Calculated properties

Calculations on Fe6RhSi (space group No. 123) with DFT-r2SCAN yield a resistivity times mean free path along worst axis of 10.9 ×10⁻¹⁶ Ω m² and a spin polarisation of current of 70 %.